According to r²SCAN, the Frank partial of interstitial type in SiC in F-43m (Burgers vector 1/3⟨111⟩, line along ⟨110⟩, fault plane (111), lowest core structure found, dipole array with cores 15 Å apart) (remark: not checked against measurements; the cell has little or no gap, so it may not be converged) has a shortest Si-C bond (at the C core) of 1.79 Å, a longest Si-C bond (at the C core) of 2.05 Å and a C-C bond length (at the C core) of 1.36 Å.